Simulation summary

Within optB88-vdW//r2SCAN+rVV10, the reaction Hf(NMe2)4 → HfC8H24N4(H)* (in which the surface's O-H bond parts, with what it took from the surface in brackets; Hf(NMe2)4 = tetrakis(dimethylamido)hafnium) at a full inhibitor layer of benzotriazole (bound by benzotriazole + OH* → C6H4N3* + H2O; 4.2 per nm²) on OH-terminated amorphous HfO2 (6.7 OH nm⁻²) (1.19 nm² cell) (remark: not checked against measurements; one patch of a glass that a learned potential made; the inhibitors move aside, over an unknown barrier) is found to have a transition-state energy relative to the separated reactants of 1.29 eV and an energy barrier with respect to the adsorbed state of 2.38 eV.